Calculated properties

## antipolar orthorhombic (Pbca) HfO$_2$ doped with 12.5 cat.% Ti, in-plane lattice fixed to the polar phase's (111) plane at -2% biaxial strain, most stable orientation of this phase, one Hf$_{28}$Ti$_4$O$_{64}$ special quasirandom structure
r2SCAN+rVV10 results
effective coordination number of titanium: 6.5
average bond distance of Ti to its bonded neighbors: 2.026 Å
effective coordination number of hafnium: 6.8
average bond distance of Hf to its bonded neighbors: 2.116 Å
effective coordination number of oxygen: 3.4
average bond distance of O to its bonded neighbors: 2.100 Å